Computed values

Compound	Space group	Theory	Remark	Result
TaMn4Rh	F-43m, cubic	TM	doubtful: the average over energy may be far from the value at the Fermi level itself, and can even change the other way	near-Fermi-level density of states (DOS, window half-width ≈ 0.4 eV) 1.309 states/eV per atom
TaMnCo2	Fm-3m, cubic	HSE06	-	near-Fermi-level density of states (DOS, window half-width ≈ 0.4 eV) 0.361 states/eV per atom; near-E_F spin polarization 66.64 %; maximum spin magnetic moment on a single atom 3.903 μ_B